First-principles data

formula & case & theory & remark & result \\
\hline
Ta(NtBu)(NEt2)3 adsorbed on hydroxylated bixbyite In2O3(111), with 3.4 bridging OH per nm² & coverage 0.56 per nm², intact & r²SCAN+rVV10 & - & surface distortion energy 0.03 eV; distortion energy of the adsorbate, E$_{dist}$,ads 0.12 eV; adsorbate-surface interaction energy relative to the deformed fragments -1.71 eV; non-local van der Waals contribution to the adsorption energy -1.00 eV \\
ZnEt2 adsorbed on bare monoclinic WO3(001) & coverage 0.92 per nm², intact & r²SCAN+rVV10 & the gap nearly closes, so it's sensitive to the cell and method; at best metastable, as a reacted form is lower in r2SCAN+rVV10 & surface distortion energy 0.12 eV; distortion energy of the adsorbate, E$_{dist}$,ads 0.08 eV; adsorbate-surface interaction energy relative to the deformed fragments -1.26 eV; non-local van der Waals contribution to the adsorption energy -0.51 eV \\
ZrCl$_4$ adsorbed on germanium (100)-(2×1) with one SH and one H on every dimer, the SH groups lined up on the same side of the row & coverage 0.78 per nm², intact & r²SCAN+rVV10 & - & surface distortion energy 0.20 eV; distortion energy of the adsorbate, E$_{dist}$,ads 0.44 eV; adsorbate-surface interaction energy relative to the deformed fragments -1.59 eV; non-local van der Waals contribution to the adsorption energy -0.43 eV; zero-point vibrational energy difference upon adsorption 0.02 eV; maximum harmonic frequency of the adsorbate 384 cm-1 \\
ClF3 adsorbed on GaN(0001), with OH on three in four of the top Ga atoms and H2O on the rest & coverage 0.95 per nm², intact & r²SCAN+rVV10 & the slab has an unscreened polarization field; the surface is metastable, as it has a lower form; at best metastable, as a reacted form is lower in r2SCAN+rVV10 & surface distortion energy 0.88 eV; distortion energy of the adsorbate, E$_{dist}$,ads 0.51 eV; adsorbate-surface interaction energy relative to the deformed fragments -2.36 eV; non-local van der Waals contribution to the adsorption energy -0.23 eV; zero-point vibrational energy difference upon adsorption 0.03 eV; maximum harmonic frequency of the adsorbate 637 cm-1 \\
CoCp(CO)2 adsorbed on bare GaAs(110) & coverage 0.74 per nm², intact & r²SCAN+rVV10 & - & surface distortion energy 0.36 eV; distortion energy of the adsorbate, E$_{dist}$,ads 0.17 eV; adsorbate-surface interaction energy relative to the deformed fragments -1.30 eV; non-local van der Waals contribution to the adsorption energy -0.47 eV \\
NH$_2$ on clean GaSb(110) & coverage 0.63 per nm², intact & r²SCAN+rVV10 & - & surface distortion energy 0.92 eV; distortion energy of the adsorbate, E$_{dist}$,ads 0.04 eV; adsorbate-surface interaction energy relative to the deformed fragments -3.03 eV; non-local van der Waals contribution to the adsorption energy -0.10 eV; zero-point vibrational energy difference upon adsorption 0.16 eV; maximum harmonic frequency of the adsorbate 3603 cm-1 \\
MeOH adsorbed on 4H-SiC(000-1), with one H on each top C atom & coverage 1.02 per nm², intact & r²SCAN+rVV10 & - & surface distortion energy 0.01 eV; distortion energy of the adsorbate, E$_{dist}$,ads 0.00 eV; adsorbate-surface interaction energy relative to the deformed fragments -0.26 eV; non-local van der Waals contribution to the adsorption energy -0.14 eV; zero-point vibrational energy difference upon adsorption 0.03 eV; maximum harmonic frequency of the adsorbate 3769 cm-1 \\
hexafluorobutadiene adsorbed on Si(111), with one Cl on each top Si atom & coverage 0.87 per nm², intact & r²SCAN+rVV10 & - & surface distortion energy 0.00 eV; distortion energy of the adsorbate, E$_{dist}$,ads 0.01 eV; adsorbate-surface interaction energy relative to the deformed fragments -0.35 eV; non-local van der Waals contribution to the adsorption energy -0.25 eV \\
hexafluoroacetylacetone (enol) adsorbed on bare monoclinic HfO2(001) & coverage 0.95 per nm², intact & r²SCAN+rVV10 & the surface is metastable, as it has a lower form; at best metastable, as a reacted form is lower in r2SCAN+rVV10; a bond of the surface opens & surface distortion energy 3.43 eV; distortion energy of the adsorbate, E$_{dist}$,ads 4.23 eV; adsorbate-surface interaction energy relative to the deformed fragments -11.16 eV; non-local van der Waals contribution to the adsorption energy -0.75 eV \\
CoCp2 adsorbed on bare AlN(10-10) & coverage 1.08 per nm², intact & r²SCAN+rVV10 & partly dissociated, with a bond stretched by over 18%; at best metastable, as a reacted form is lower in r2SCAN+rVV10 & surface distortion energy 1.42 eV; distortion energy of the adsorbate, E$_{dist}$,ads 5.15 eV; adsorbate-surface interaction energy relative to the deformed fragments -8.67 eV \\
Si$_2$Cl$_6$ adsorbed on the clean β-Si$_3$N$_4$(0001) surface & coverage 0.67 per nm², intact & r²SCAN+rVV10 & partly dissociated, with a bond stretched by over 18%; the surface is metastable, as it has a lower form; at best metastable, as a reacted form is lower in r2SCAN+rVV10 & surface distortion energy 2.24 eV; distortion energy of the adsorbate, E$_{dist}$,ads 4.94 eV; adsorbate-surface interaction energy relative to the deformed fragments -10.99 eV; non-local van der Waals contribution to the adsorption energy -0.81 eV \\
InMe3 adsorbed on Co(0001), with a full layer of H in fcc hollows & coverage 1.19 per nm², intact & r²SCAN+rVV10 & - & surface distortion energy 0.01 eV; distortion energy of the adsorbate, E$_{dist}$,ads 0.05 eV; adsorbate-surface interaction energy relative to the deformed fragments -0.74 eV; non-local van der Waals contribution to the adsorption energy -0.45 eV \\
AlEt3 adsorbed on bare MgO(100) & coverage 0.71 per nm², intact & r²SCAN+rVV10 & - & surface distortion energy 0.41 eV; distortion energy of the adsorbate, E$_{dist}$,ads 0.68 eV; adsorbate-surface interaction energy relative to the deformed fragments -3.19 eV; non-local van der Waals contribution to the adsorption energy -0.51 eV \\
Ta(NMe2)5 adsorbed on bare wurtzite ZnO(10-10) & coverage 0.54 per nm², intact & r²SCAN+rVV10 & - & surface distortion energy 1.26 eV; distortion energy of the adsorbate, E$_{dist}$,ads 2.78 eV; adsorbate-surface interaction energy relative to the deformed fragments -6.56 eV; non-local van der Waals contribution to the adsorption energy -1.13 eV \\
CF2 adsorbed on bare InAs(110) & coverage 0.64 per nm², intact & r²SCAN+rVV10 & a bond of the surface opens & surface distortion energy 1.17 eV; distortion energy of the adsorbate, E$_{dist}$,ads 0.26 eV; adsorbate-surface interaction energy relative to the deformed fragments -2.56 eV; non-local van der Waals contribution to the adsorption energy -0.16 eV; zero-point vibrational energy difference upon adsorption 0.07 eV; maximum harmonic frequency of the adsorbate 1023 cm-1 \\
aniline adsorbed on hydroxylated α-Al2O3(0001), with 5.1 terminal OH and 5.1 bridging OH per nm² & coverage 0.73 per nm², intact & r²SCAN+rVV10 & at best metastable, as a reacted form is lower in r2SCAN+rVV10; a bond of the surface opens & surface distortion energy 1.19 eV; distortion energy of the adsorbate, E$_{dist}$,ads 0.27 eV; adsorbate-surface interaction energy relative to the deformed fragments -2.66 eV; non-local van der Waals contribution to the adsorption energy -0.45 eV \\
EtSH adsorbed on graphite(0001) & coverage 0.77 per nm², intact & r²SCAN+rVV10 & - & surface distortion energy 0.00 eV; distortion energy of the adsorbate, E$_{dist}$,ads 0.00 eV; adsorbate-surface interaction energy relative to the deformed fragments -0.36 eV; non-local van der Waals contribution to the adsorption energy -0.25 eV \\
atomic N adsorbed on α-quartz SiO2(10-10) with 7.6 vicinal silanols per nm² & coverage 0.76 per nm² & r²SCAN+rVV10 & at best metastable, as a reacted form is lower in r2SCAN+rVV10; a bond of the surface opens & surface distortion energy 4.08 eV; adsorbate-surface interaction energy relative to the deformed fragments -4.35 eV; non-local van der Waals contribution to the adsorption energy -0.12 eV; zero-point vibrational energy difference upon adsorption 0.11 eV; maximum harmonic frequency of the adsorbate 1082 cm-1 \\
CoCp2 adsorbed on bare W(110) & coverage 0.88 per nm², intact & r²SCAN+rVV10 & partly dissociated, with a bond stretched by over 18% & surface distortion energy 0.57 eV; distortion energy of the adsorbate, E$_{dist}$,ads 7.88 eV; adsorbate-surface interaction energy relative to the deformed fragments -13.49 eV \\
SiHCl$_3$ adsorbed on fluorinated anatase TiO$_2$(101), with 5.2 terminal F and 5.2 bridging F per nm² & coverage 0.86 per nm², intact & r²SCAN+rVV10 & - & surface distortion energy 0.00 eV; distortion energy of the adsorbate, E$_{dist}$,ads 0.00 eV; adsorbate-surface interaction energy relative to the deformed fragments -0.35 eV; non-local van der Waals contribution to the adsorption energy -0.27 eV; zero-point vibrational energy difference upon adsorption 0.01 eV; maximum harmonic frequency of the adsorbate 2303 cm-1 \\
NH2 adsorbed on bare Re(0001) & coverage 0.95 per nm², intact & r²SCAN+rVV10 & - & surface distortion energy 0.25 eV; distortion energy of the adsorbate, E$_{dist}$,ads 0.02 eV; adsorbate-surface interaction energy relative to the deformed fragments -3.61 eV; non-local van der Waals contribution to the adsorption energy -0.18 eV; zero-point vibrational energy difference upon adsorption 0.20 eV; maximum harmonic frequency of the adsorbate 3508 cm-1 \\
dimethylamine on bare NiO (100) & coverage 0.73 per nm², intact & r²SCAN+rVV10 & no Hubbard U & surface distortion energy 0.13 eV; distortion energy of the adsorbate, E$_{dist}$,ads 0.02 eV; adsorbate-surface interaction energy relative to the deformed fragments -1.47 eV; non-local van der Waals contribution to the adsorption energy -0.32 eV \\
SF$_6$ adsorbed on the hydroxylated bixbyite Y$_2$O$_3$ (111) surface (3.1 bridging OH nm⁻²) & coverage 0.52 per nm², intact & r²SCAN+rVV10 & at best metastable, as a reacted form is lower in r2SCAN+rVV10 & surface distortion energy 0.00 eV; distortion energy of the adsorbate, E$_{dist}$,ads 0.01 eV; adsorbate-surface interaction energy relative to the deformed fragments -0.47 eV; non-local van der Waals contribution to the adsorption energy -0.28 eV \\
SF$_6$ adsorbed on single-layer WS$_2$ without a substrate & coverage 0.72 per nm², intact & r²SCAN+rVV10 & - & surface distortion energy 0.00 eV; distortion energy of the adsorbate, E$_{dist}$,ads 0.00 eV; adsorbate-surface interaction energy relative to the deformed fragments -0.22 eV; non-local van der Waals contribution to the adsorption energy -0.19 eV \\